Computed values

CuAl3P2Te2 (P-4m2) by vdW-DF-cx -> C33 91.27 GPa, C44 37.43 GPa, isotropic Poisson ratio (VRH) 0.304, aggregate compressional wave velocity V_P 5.238 km/s, polycrystalline transverse sound velocity 2.778 km/s, θ_D^el 319.7 K
ScSiSe3 (R-3) by r2SCAN+D3(BJ) -> volume 24 Å³ per atom
AgCu (R-3m), +1.5% uniaxial strain along [0001] by DFT-HSE06 -> calculated band gap E_g 0.0 eV
C10H8BrN3O2 (P21/m), +1% biaxial strain in the (001) plane by vdW-DF-cx (remark: doubtful: the k-points may have missed a band edge, or a crossing of bands) -> reciprocal of the direction-averaged inverse hole effective mass 5.958 m_e
ScB3N4 (P-43m) by DFT-r2SCAN -> isotropic Poisson ratio (VRH) 0.375, aggregate compressional wave velocity V_P 10.25 km/s, polycrystalline transverse sound velocity 4.590 km/s, θ_D^el 776.3 K
Al5N2PAs2 (R3m), R3m order with 40% unlike pairs by MACE-MPA-0 (machine-learned potential) -> total energy with respect to the R3m configuration with 20% unlike-atom pairs -10.80 meV/atom
ordered YHf0.5Ti0.5Zn6 (P-6m2) by MACE-MPA-0 (machine-learned potential) (remark: without LO-TO splitting) -> ω_max(Γ) 187 cm-1
C6H2I4 (P21/c) by DD-RSH-CAM -> calculated band gap E_g 4.3 eV
TaPd8 (I4/mmm) by PET-OMat-S (machine-learned potential) -> C44 89.72 GPa, isotropic Poisson ratio (VRH) 0.338, aggregate compressional wave velocity V_P 4.566 km/s, polycrystalline transverse sound velocity 2.257 km/s, θ_D^el 303.2 K
MgBe2Zn2S5 (R3m), -2% biaxial strain in the (10-10) plane by DFT-r2SCAN -> electron effective mass m* 0.43 m_e
alpha-PbO2-type SnO2 (Pbcn) by optB88-vdW -> electron effective mass m* 0.16 m_e; vs experimental value: SnO2 (P42/mnm): electron mass 0.3 m_e (density-of-states)
YPd2Mg3 (P6/mmm) by DFT-r2SCAN -> formation enthalpy -0.5 eV per atom